First-principles data

Q: What does r2SCAN ΔSCF on r2SCAN+rVV10 geometries give for a Si atom (in C3H9Si; bonded to 3 C, and to Si of the surface) of the adsorbed product of the step Si-H* + SiMe3(NMe2) → Si-SiMe3* + HNMe2 on H/Si(110) (1 ML, one H on each top Si) (coverage 0.80 × 10¹⁴ cm⁻²) (remark: its lab check passed, but had no case like this; the product may have lower forms)?
A: The Si 2p3/2 binding energy (referenced to the vacuum level of the adsorbate-free surface, calibrated to one measured line) is 104.56 eV, the XPS chemical shift of Si 2p3/2 from the substrate component is 0.68 eV, the initial-state term of ΔE$_B$(Si 2p3/2) relative to the substrate line is -0.31 eV and the final-state term of ΔE$_B$(Si 2p3/2) relative to the substrate peak is 0.99 eV.

Task: estimate the PBEsol ΔSCF on r2SCAN+rVV10 geometries result for a surface Si atom (bonded to 3 O, and to S of the adsorbate; 1.8 Å below the adsorbate-free surface's top heavy atom) beside the adsorbed product of the step OH* + EtSH → SEt* + H2O on hydroxylated α-cristobalite SiO$_2$(101) (single silanols, 4.9 OH/nm²) (coverage 0.61 × 10¹⁴ cm⁻²) (remark: its lab check passed, but had no case like this; the product may have lower forms).
Answer: Si 2p3/2 binding energy (referenced to the vacuum level of the adsorbate-free surface, calibrated to one measured line) 108.14 eV and XPS chemical shift of Si 2p3/2 from the substrate component -0.26 eV